Simulation summary

[r2SCAN on r2SCAN+rVV10 geometries] hydroxylated rutile SnO2(110) (OH_t 4.7 nm⁻², OH_br 4.7 nm⁻²), Si atom (in Cl5Si2; bonded to 2 Cl and Si, and to O of the surface) of the adsorbed product of the step O-H* + Si2Cl6 → O-Si(SiCl3)Cl2* + HCl (SiCl3 = trichlorosilyl), coverage 0.78 × 10¹⁴ cm⁻² (remark: the product may have lower forms): Q_Bader of Si (ground state) = 2.42 e, final-state partial charge on Si from Bader analysis, including the charge of the core hole = 1.68 e, ΔN_Bader of the adsorbate (core-hole state minus ground state, overestimates charge transfer) = 0.26
[rev-vdW-DF2] otherwise Cl-covered Si(001)-2×1, band of the Si-Cl stretch of Cl bonded to Si (one mode per cell) at the reacting site after the step SiHCl3(g) → SiHCl2* + Cl* (at the two atoms of one dimer (bare Si and bare Si)), 2.4 nm² cell (remark: not checked against measurements; the product may have lower forms): I_IR per cell (E ⊥ surface) = 0.6 km/mol
[DFT (r2SCAN)] 2H-tungsten disulphide, sulfur vacancy next to molybdenum substituting for tungsten, polytype 2H, measured unit-cell dimensions, charge q = 0: mean Bader charge per atom for 2 W atoms lying 2.5 Å from the defect center = 1.16 e, mean Bader charge per atom for 2 S atoms lying 2.5 Å from the defect center = -0.68 e, net atomic charge from Bader analysis for one S atom 2.6 Å from the center of the defect = -0.67 e, mean Bader charge per atom for 2 S atoms lying 3.3 Å from the defect center = -0.70 e, mean Bader charge per atom for 2 W atoms lying 3.4 Å from the defect center = 1.35 e, mean Bader charge per atom for 2 S atoms lying 3.4 Å from the defect center = -0.64 e
[optB88-vdW on rev-vdW-DF2 geometries] uncoated NiAl(110) substrate, ordered monolayer of the alcohol C12H26O (R-OH → RO* + ½ H2, R = dodecyl), surface density 3.46 molecules per nm², 2 in each cell (remark: this kind of calculation missed its lab check; such changes were mostly too negative; noisy by about 0.05 eV): work function change upon coating = -1.80 eV
[optB88-vdW//rev-vdW-DF2] the reaction MoN(PF3)3* → Mo(PF3)3* + N* on Mo/N-terminated β-Mo2N(001) (remark: the same calculation in rev-vdW-DF2 missed its lab check; the program warned about an electronic state): activation energy (E_a) relative to the adsorbed reactant state = 0.14 eV
[G0W0@ωB97X-D3(BJ)//ωB97X-D3(BJ)] gaseous SiHCl2I, name: dichloroiodosilane: ionisation energy of occupied level 7, counted from the highest, degenerate levels grouped = 14.7 eV, ionisation energy of occupied level 8, counted from the highest, degenerate levels grouped = 18.0 eV
[ωB97M-V//r2SCAN+rVV10] ScF3(100) surface at a six-coordinate site, reaction Sc* + F* + Ga(NMe2)3(g) → Sc(NMe2)* + GaF(NMe2)2(g) at a top Sc atom (originally bonded to 6 F), A = 1.62 nm² per surface cell (remark: not checked against measurements): energy of reaction for ligand uptake = 0.35 eV
[DD-PBE0 on HSE06 geometries] HZO (HfZrO4) [Pc, No. 7], tungsten substituting for hafnium next to strontium substituting for hafnium, polar orthorhombic phase, Hf and Zr in alternate (001) planes, charge -2, spin 1, about C1 symmetry, nucleus: Sr with 8 O at 2.26 to 3.02 Å, part of the defect, 3.71 Å from the atom with the most spin (remark: the isotropic part lacks core polarization): isotropic hyperfine interaction constant A_iso for ⁸⁷Sr = -0.23 MHz, ⁸⁷Sr anisotropic hyperfine coupling b (A∥ = a + 2b) = -0.14 MHz
[HSE06 on r2SCAN geometries] amorphous In-Ga-Zn oxide (In:Ga:Zn = 1:3:2), O vacancy (charge +1; the missing O was bonded to 3 Ga; nearest metals Ga at 2.1 Å, Ga at 2.5 Å, Ga at 2.6 Å, Zn at 2.7 Å and Ga at 3.5 Å) (remark: not checked against measurements; a learned potential made the glass; this form is never the stable one in HSE06): In, Ga and H hyperfine-induced ESR width (SD of the full spectrum about its centre) = 82.2 mT, square root of the second central moment of the full EPR spectrum due to In, Ga and H hyperfine interactions without the nucleus contributing most = 21.2 mT, spin delocalization (participation ratio, fraction of the ~170-atom cell) = 0.039
[rev-vdW-DF2 with spin-orbit coupling] 4-layer stack of WSi2N4 in AbBcBbA BcCaCcB CaAbAaC BcCaCcB stacking, stacking listed bottom to top, anions in uppercase (remark: not checked against measurements): VBM at Γ relative to the vacuum level above = -5.220 eV, fraction of the VBM state localized on layer 1 from the bottom = 90 %, fraction of the VBM state localized on layer 2 from the bottom = 10 %, fraction of the VBM state localized on layer 3 from the bottom = 0.00 %, fraction of the VBM state localized on layer 4 from the bottom = 0.00 %, E_CBM(K) − E_vac (top side) = -3.459 eV
[DFT (r2SCAN)] A-type lanthana, chromium substituting for lanthanum, N↑ − N↓ equivalent to 2 μB at q = +1 and 3 μB at q = 0 (remark: the host also self-traps holes; such barriers missed their lab check, and real ones can be far lower): Marcus barrier for hole capture in charge state 0 = 0.20 eV
[DFT (r2SCAN)] antipolar Pbca phase of HfO2 with Si and Ce substituted on 3.12% and 3.12% of the cation sites, respectively, 0 GPa, Hf30SiCeO64 quasirandom supercell, single configuration (remark: not checked against measurements): energy referenced to the polar Pca21 structure = 0.6 meV per formula unit
[HSEsol] wurtzite ZnO [P63mc], Al on Zn's site next to N on O's site, in its lowest form at each charge (remark: not checked against measurements): algebraically smallest eigenvalue of P_ij, the elastic dipole tensor, in the 0 charge state (positive if the crystal expands) = -3.2 eV, intermediate principal elastic dipole component, charge 0 (sign convention: positive = expansive) = -3.0 eV, highest principal component of the elastic dipole tensor, P_max (charge state 0, positive for expansion of the host) = -2.8 eV
[hybrid DFT (HSE06)] zinc-blende gallium(III) phosphide, mercury substituting for gallium, N↑ − N↓ equivalent to 1 μB at q = 0 and 0 μB at q = -1 (remark: depends on the cell's size): (0/-) thermodynamic transition level above the valence band edge = 0.18 eV, (0/-) thermodynamic transition level below the conduction band edge = 2.08 eV
[r2SCAN+rVV10] bilayer of MoSSe (Se-Mo-S from the bottom) on MoSSe (S-Mo-Se from the bottom) with its upper layer shifted 5/12 of the cell's long diagonal from AbA AbA stacking, under a vertical pressure of 8 GPa, sites lettered from the bottom, anions in capitals, AbA BcB is at 1/3 (remark: not checked against measurements): stacking energy (enthalpy) relative to AbA BcB = 31.26 meV per unit cell, interlayer spacing d (between the facing atomic planes) = 2.808 Å, ΔV (top vacuum − bottom vacuum) = -71.0 mV
[r2SCAN with a full core hole] amorphous In-Ga-Zn oxide (In:Ga:Zn = 2:3:1), O atom (of a hydroxyl; neighbours Ga at 2.03 Å (which has 5 O), Ga at 2.05 Å (6 O), Ga at 2.28 Å (6 O); H at 0.978 Å; 0.98 Å from the defect) at interstitial H (charge +1; as a hydroxyl; nearest metals Ga at 2.4 Å, Ga at 2.5 Å, In at 2.7 Å, Ga at 2.9 Å and Ga at 3.0 Å), 1 eV broadening, energy scale calibrated to ZnO's measured peak (remark: such values missed their lab check; a learned potential made the glass): O K-edge onset energy (σ = 0.25 Mb) = 534.46 eV, O K-edge XAS intensity-weighted average energy (IWAE, 528–548 eV) = 539.51 eV, oxygen K-edge absorption peak energy (1st of 2 peaks) = 536.4 eV, O K-edge absorption peak energy (2nd of 2 peaks) = 540.6 eV